Formula, Case, Functional, Remark, Result
polar orthorhombic (Pca21) ZrO2 with Zn on 3.12% of the cation sites and Mo on 3.12% of the cation sites, "stress-free, one quasi-random Zr30ZnMoO64 cell", r²SCAN, -, "mean static dielectric constant at fixed strain 28.9; static k value along the long a-axis at fixed strain 22.9; constant-strain static dielectric constant, b-axis component 30.6; static dielectric constant along the polar c axis at fixed strain 33.1"
polar orthorhombic Hf0.5Zr0.5O2 (space group 29) with cation-site Gd at 6.25% and compensating O vacancies on 1.56% of the O sublattice, "(111) growth plane, -2% biaxial strain, disorder represented by a single quasi-random Hf15Zr15Gd2O63 supercell", r2SCAN+rVV10, not checked against measurements, "mean static dielectric constant at fixed strain 22.2; static relative permittivity ε_r along the film normal at constant strain 23.0; mean optical dielectric constant 4.85; static k value along the long a-axis at fixed strain 19.2; constant-strain static dielectric constant, b-axis component 23.0; static dielectric constant along the polar c axis at fixed strain 24.5"
perovskite (SrTiO3)_4 cell with 1 H inserted interstitially and In occupying 1 of the Ti positions, "most stable configuration found, fully relaxed, P1 symmetry, pseudocubic a ≤ b ≤ c, clamped single-domain values at 0 K", r2SCAN+rVV10 with PBEsol's Born charges and ε∞, "this method missed its lab check; functionals disagree over twofold along one direction; the cell is polar, so this may be a frozen ferroelectric's response; omits the quantum motion that keeps real SrTiO3 non-polar", average static dielectric constant 111; total (electronic + ionic) dielectric constant along a 56.7; static dielectric constant along b 254; total (ionic + electronic) dielectric constant in the c direction 23.0
polar o-ZrO2 co-doped on the cation sublattice with Gd (12.5%) and Nb (12.5%), "zero stress, one Zr24Gd4Nb4O64 special quasirandom structure (SQS)", GGA-PBEsol, -, "mean static dielectric constant at fixed strain 29.7; static k value along the long a-axis at fixed strain 24.5; constant-strain static dielectric constant, b-axis component 32.6; static dielectric constant along the polar c axis at fixed strain 32.2"
"Y-doped, O-deficient tetragonal HfO2 (P42/nmc) with Y on 6.25% of cation sites and compensating vacancies on 1.56% of O sites", "in-plane lattice fixed to the polar phase's (001) plane at +1% biaxial strain, most stable orientation of this phase, one Hf30Y2O63 special quasirandom structure", LDA, "the same calculation in r2SCAN+rVV10 missed its lab check; the tetragonal cell is distorted, and is tetragonal only on average", "mean static dielectric constant at fixed strain 32.1; static κ normal to the film at fixed strain, in-plane fourfold axis 33.9; lowest principal clamped static permittivity ε^S 17.9; intermediate principal value of the clamped static dielectric tensor 28.6; greatest principal value of the static relative permittivity tensor at zero strain change 49.6"
"(Ca, H) co-doped anatase TiO2 (1 Ca_Ti + 2 H_i in 8 f.u.)", "minimum-energy configuration among those examined, no residual stress, sp. gr. P1, anatase parent-cell axes (a ≤ b), monodomain at constant strain and 0 K", GGA-PBEsol, "the same calculation in r2SCAN+rVV10 missed its lab check; the cell is polar, so this may be a frozen ferroelectric's response", average static dielectric constant 35.6; total (electronic + ionic) dielectric constant along a 37.4; static dielectric constant along b 46.1; total (ionic + electronic) dielectric constant in the c direction 23.3
polar orthorhombic HfO2 (space group 29) with cation-site Sc at 6.25% and compensating O vacancies on 1.56% of the O sublattice, "(111) growth plane, +2% biaxial strain, disorder represented by a single quasi-random Hf30Sc2O63 supercell", GGA-PBEsol, not checked against measurements, "mean static dielectric constant at fixed strain 25.2; static relative permittivity ε_r along the film normal at constant strain 23.2; mean optical dielectric constant 5.08; static k value along the long a-axis at fixed strain 21.2; constant-strain static dielectric constant, b-axis component 27.0; static dielectric constant along the polar c axis at fixed strain 27.3"
monoclinic P21/c ZrO2 with 12.5% of the cation sites substituted by V and 3.12% left vacant for charge compensation, "zero stress, one Zr27V4O64 special quasirandom structure (SQS)", r²SCAN, -, mean static dielectric constant at fixed strain 22.2; lowest principal clamped static permittivity ε^S 18.1; intermediate principal value of the clamped static dielectric tensor 23.3; greatest principal value of the static relative permittivity tensor at zero strain change 25.1
"zirconium-doped HfO2 in the polar Pca2_1 phase, Zr on 25% of cation sites", "zero stress, one Hf24Zr8O64 special quasirandom structure (SQS)", r²SCAN, -, "mean static dielectric constant at fixed strain 22.6; static k value along the long a-axis at fixed strain 19.8; constant-strain static dielectric constant, b-axis component 24.7; static dielectric constant along the polar c axis at fixed strain 23.2"
"Y-doped, O-deficient tetragonal Hf0.5Zr0.5O2 (P42/nmc) with Y on 6.25% of cation sites and compensating vacancies on 1.56% of O sites", "in-plane lattice fixed to the polar phase's (001) plane at 0% biaxial strain, most stable orientation of this phase, one Hf15Zr15Y2O63 special quasirandom structure", LDA, "the same calculation in r2SCAN+rVV10 missed its lab check; the tetragonal cell is distorted, and is tetragonal only on average; linear only in small fields", "mean static dielectric constant at fixed strain 35.1; static κ normal to the film at fixed strain, in-plane fourfold axis 38.7; lowest principal clamped static permittivity ε^S 22.0; intermediate principal value of the clamped static dielectric tensor 35.6; greatest principal value of the static relative permittivity tensor at zero strain change 47.8"
rutile cell of 8 TiO2 formula units in which 1 Al and 1 Ta occupy Ti sites, "lowest-energy configuration found, (101) film epitaxially strained to RuO2, space group P1, ideal rutile axes, single domain at 0 K and constant strain", LDA, the same calculation in r2SCAN+rVV10 missed its lab check; for one orientation of the dopants; undoped rutile TiO2 comes out much too soft, average static dielectric constant 98.5; out-of-plane ε(0) 102; total (electronic + ionic) dielectric constant along a 120; static dielectric constant along b 91.9; total (ionic + electronic) dielectric constant in the c direction 83.2
"Gd-doped, O-deficient tetragonal Hf0.5Zr0.5O2 (P42/nmc) with Gd on 12.5% of cation sites and compensating vacancies on 3.12% of O sites", "in-plane lattice fixed to the polar phase's (001) plane at +2% biaxial strain, most stable orientation of this phase, one Hf14Zr14Gd4O62 special quasirandom structure", r²SCAN, "the same calculation in r2SCAN+rVV10 missed its lab check; the tetragonal cell is distorted, and is tetragonal only on average", "mean static dielectric constant at fixed strain 30.6; static κ normal to the film at fixed strain, in-plane fourfold axis 32.8; lowest principal clamped static permittivity ε^S 24.1; intermediate principal value of the clamped static dielectric tensor 30.8; greatest principal value of the static relative permittivity tensor at zero strain change 36.9"
"tetragonal Hf0.5Zr0.5O2:Ge (P42/nmc, Ge at 6.25% of cations)", "in-plane lattice fixed to the polar phase's (001) plane at -2% biaxial strain, most stable orientation of this phase, one Hf15Zr15Ge2O64 special quasirandom structure", GGA-PBEsol, the same calculation in r2SCAN+rVV10 missed its lab check, "mean static dielectric constant at fixed strain 39.9; static κ normal to the film at fixed strain, in-plane fourfold axis 53.6; lowest principal clamped static permittivity ε^S 20.3; intermediate principal value of the clamped static dielectric tensor 44.9; greatest principal value of the static relative permittivity tensor at zero strain change 54.5"
anatase TiO2 with 1 In for Ti and 1 interstitial Li in 8 formula units, "lowest arrangement found, stress-free, space group Cm, the ideal anatase cell's axes a ≤ b, single domain at 0 K and fixed strain", r2SCAN+rVV10 with PBEsol's Born charges and ε∞, "this method missed its lab check; functionals disagree over twofold along one direction; the cell is polar, so this may be a frozen ferroelectric's response", average static dielectric constant 68.6; total (electronic + ionic) dielectric constant along a 54.1; static dielectric constant along b 124; total (ionic + electronic) dielectric constant in the c direction 27.3
perovskite (SrTiO3)_8 cell with 1 H inserted interstitially and In occupying 1 of the Ti positions, "most stable configuration found, fully relaxed, P1 symmetry, pseudocubic a ≤ b ≤ c, clamped single-domain values at 0 K", LDA, "the same calculation in r2SCAN+rVV10 missed its lab check; the cell is polar, so this may be a frozen ferroelectric's response; omits the quantum motion that keeps real SrTiO3 non-polar", average static dielectric constant 78.5; total (electronic + ionic) dielectric constant along a 76.1; static dielectric constant along b 109; total (ionic + electronic) dielectric constant in the c direction 50.5
anatase TiO2 with 7 Ti replaced by Ge in a supercell of 8 formula units, "single quasi-random structure, sp. gr. P-42m, a ≤ b (ideal anatase axes), single domain at 0 K, cell fixed at its stress-free shape and volume", r2SCAN+rVV10 with PBEsol's Born charges and ε∞, this method missed its lab check, average static dielectric constant 12.2; total (electronic + ionic) dielectric constant along a 13.6; static dielectric constant along b 13.6; total (ionic + electronic) dielectric constant in the c direction 9.29
"Mn-doped, O-deficient tetragonal Hf0.5Zr0.5O2 (P42/nmc) with Mn on 6.25% of cation sites and compensating vacancies on 3.12% of O sites", "zero stress, one Hf15Zr15Mn2O62 special quasirandom structure (SQS)", r²SCAN, the same calculation in r2SCAN+rVV10 missed its lab check, mean static dielectric constant at fixed strain 46.6; lowest principal clamped static permittivity ε^S 20.3; intermediate principal value of the clamped static dielectric tensor 42.4; greatest principal value of the static relative permittivity tensor at zero strain change 77.0
C-doped rutile TiO2 (1 C replacing Ti in 8 formula units), "stress-free, space group Cm, the ideal rutile cell's axes a ≤ b, single domain at 0 K and fixed strain", LDA, "the same calculation in r2SCAN+rVV10 missed its lab check; the cell is polar, so this may be a frozen ferroelectric's response; undoped rutile TiO2 comes out much too soft", average static dielectric constant 70.5; total (electronic + ionic) dielectric constant along a 59.6; static dielectric constant along b 64.3; total (ionic + electronic) dielectric constant in the c direction 87.6
perovskite-type CaZrO3, "monodomain epitaxial (111) film, misfit strain -2%, P21/c symmetry, a ≤ b ≤ c in pseudocubic notation, at 0 K and constant strain", LDA, not checked against measurements, average static dielectric constant 32.8; out-of-plane ε(0) 37.1; total (electronic + ionic) dielectric constant along a 43.6; static dielectric constant along b 27.5; total (ionic + electronic) dielectric constant in the c direction 27.5
monoclinic (P21/c) Hf0.5Zr0.5O2 with Ba on 3.12% of the cation sites and compensating vacancies on 1.56% of the O sites, "clamped to the polar phase's (111) plane at +3% biaxial strain, in its own lowest orientation, one quasi-random Zr16Hf15BaO63 cell", r²SCAN, not checked against measurements, "mean static dielectric constant at fixed strain 20.6; out-of-plane static permittivity at fixed strain, long axis about 55° and twofold axis about 55° from the film normal, with the normal inside the obtuse monoclinic angle 21.1; mean optical dielectric constant 4.80; lowest principal clamped static permittivity ε^S 16.8; intermediate principal value of the clamped static dielectric tensor 21.6; greatest principal value of the static relative permittivity tensor at zero strain change 23.4"
polar orthorhombic (Pca21) Hf0.5Zr0.5O2 with La on 12.5% of the cation sites and Ta on 12.5% of the cation sites, "stress-free, one quasi-random Hf12Zr12La4Ta4O64 cell", LDA, -, "mean static dielectric constant at fixed strain 30.5; static k value along the long a-axis at fixed strain 23.0; constant-strain static dielectric constant, b-axis component 30.2; static dielectric constant along the polar c axis at fixed strain 38.4"
MgO in the rock-salt structure, "monodomain epitaxial (111) film, misfit strain +1%, R-3m symmetry, a ≤ b ≤ c in pseudocubic notation, at 0 K and constant strain", r2SCAN+rVV10 with PBEsol's Born charges and ε∞, "not checked against measurements; r2SCAN+rVV10 misses the rise in permittivity seen in real (Be,Mg)O films", average static dielectric constant 9.91; out-of-plane ε(0) 9.88; total (electronic + ionic) dielectric constant along a 9.91; static dielectric constant along b 9.91; total (ionic + electronic) dielectric constant in the c direction 9.91
"P42/nmc HfO2 containing 6.25 cation% Al, compensating O vacancies on 1.56% and further uncompensated O vacancies on 1.56% of the O sites", "zero stress, one Hf30Al2O62 special quasirandom structure (SQS)", r²SCAN, "the same calculation in r2SCAN+rVV10 missed its lab check; the tetragonal cell is distorted, and is tetragonal only on average; the cell is held, and may deform if free", mean static dielectric constant at fixed strain 28.6; lowest principal clamped static permittivity ε^S 20.5; intermediate principal value of the clamped static dielectric tensor 30.8; greatest principal value of the static relative permittivity tensor at zero strain change 34.5
"Er-doped m-ZrO2 (P21/c), 6.25 cat% Er, with 1.56% compensating O vacancies", "in-plane lattice fixed to the polar phase's (001) plane at +2% biaxial strain, most stable orientation of this phase, one Zr30Er2O63 special quasirandom structure", LDA, not checked against measurements, "mean static dielectric constant at fixed strain 18.9; ε_r,⊥ (static, clamped), long axis and twofold axis in the film's plane 21.2; mean optical dielectric constant 5.17; lowest principal clamped static permittivity ε^S 16.3; intermediate principal value of the clamped static dielectric tensor 19.1; greatest principal value of the static relative permittivity tensor at zero strain change 21.2"